Relaxed structures from a DFT study of a single Zr adatom at a B step (with a triangular microfacet) of Zr(0001)

They can include metastable forms and reference structures, such as a clean host or a free molecule. Learned potentials proposed many of the starting structures, and made any amorphous part.

A clean slab (Zr108, net moment 5.8 μB), relaxed in RPBE with the first 54 atoms held:
108
Lattice="9.7797 0 0 0 23.1717 0 0 0 26.8155" pbc="T T F"
Zr 1.63 0.625 2.016
Zr 4.89 0.625 2.016
Zr 8.15 0.625 2.016
Zr 1.63 14.046 2.437
Zr 4.89 14.046 2.437
Zr 8.15 14.046 2.437
Zr 0 3.377 2.647
Zr 3.26 3.377 2.647
Zr 6.52 3.377 2.647
Zr 0 16.797 3.068
Zr 3.26 16.797 3.068
Zr 6.52 16.797 3.068
Zr 1.63 6.129 3.279
Zr 4.89 6.129 3.279
Zr 8.15 6.129 3.279
Zr 1.63 19.549 3.699
Zr 4.89 19.549 3.699
Zr 8.15 19.549 3.699
Zr 0 8.88 3.91
Zr 3.26 8.88 3.91
Zr 6.52 8.88 3.91
Zr 0 22.301 4.33
Zr 3.26 22.301 4.33
Zr 6.52 22.301 4.33
Zr 1.63 11.632 4.541
Zr 4.89 11.632 4.541
Zr 8.15 11.632 4.541
Zr 1.63 1.881 4.962
Zr 4.89 1.881 4.962
Zr 8.15 1.881 4.962
Zr 0 14.384 5.172
Zr 3.26 14.384 5.172
Zr 6.52 14.384 5.172
Zr 0 4.633 5.593
Zr 3.26 4.633 5.593
Zr 6.52 4.633 5.593
Zr 1.63 17.136 5.803
Zr 4.89 17.136 5.803
Zr 8.15 17.136 5.803
Zr 1.63 7.384 6.224
Zr 4.89 7.384 6.224
Zr 8.15 7.384 6.224
Zr 0 19.887 6.434
Zr 3.26 19.887 6.434
Zr 6.52 19.887 6.434
Zr 0 10.136 6.855
Zr 3.26 10.136 6.855
Zr 6.52 10.136 6.855
Zr 1.63 22.639 7.065
Zr 4.89 22.639 7.065
Zr 8.15 22.639 7.065
Zr 1.63 12.888 7.486
Zr 4.89 12.888 7.486
Zr 8.15 12.888 7.486
Zr 0 2.248 7.704
Zr 3.26 2.248 7.704
Zr 6.52 2.248 7.704
Zr 0 15.625 8.096
Zr 3.26 15.625 8.096
Zr 6.52 15.625 8.096
Zr 1.63 4.924 8.451
Zr 4.89 4.924 8.451
Zr 8.15 4.924 8.451
Zr 1.63 18.36 8.862
Zr 4.89 18.36 8.862
Zr 8.15 18.36 8.862
Zr 0 7.676 9.08
Zr 3.26 7.676 9.08
Zr 6.52 7.676 9.08
Zr 0 21.071 9.491
Zr 3.26 21.071 9.491
Zr 6.52 21.071 9.491
Zr 1.63 10.445 9.702
Zr 4.89 10.445 9.702
Zr 8.15 10.445 9.702
Zr 1.63 0.717 10.037
Zr 4.89 0.717 10.037
Zr 8.15 0.717 10.037
Zr 0 13.16 10.232
Zr 3.26 13.16 10.232
Zr 6.52 13.16 10.232
Zr 0 3.411 10.661
Zr 3.26 3.411 10.661
Zr 6.52 3.411 10.661
Zr 1.63 15.915 10.825
Zr 4.89 15.915 10.825
Zr 8.15 15.915 10.825
Zr 1.63 6.237 11.279
Zr 4.89 6.237 11.279
Zr 8.15 6.237 11.279
Zr 0 18.638 11.518
Zr 3.26 18.638 11.518
Zr 6.52 18.638 11.518
Zr 0 9.023 11.874
Zr 3.26 9.023 11.874
Zr 6.52 9.023 11.874
Zr 1.63 21.492 12.09
Zr 4.89 21.492 12.09
Zr 8.15 21.492 12.09
Zr 1.63 11.917 12.502
Zr 4.89 11.917 12.502
Zr 8.15 11.917 12.502
Zr 0 0.904 12.593
Zr 3.26 0.904 12.593
Zr 6.52 0.904 12.593
Zr 0 14.585 13.009
Zr 3.26 14.585 13.009
Zr 6.52 14.585 13.009
